We ran r²SCAN+rVV10 on the Co_Fe defect in CrFeO3 (space group No. 148) (1 out of 8) and found that its net magnetic moment of the simulation cell (spin only) is 15 μ_B and its maximum site-projected spin moment is 3.766 μ_B.
We ran rev-vdW-DF2 on a two-dimensional crystal of Bi2GeTe4 (space group No. 160) (1 layer thick) (remark: doubtful) and found that its EA is 4.43 eV.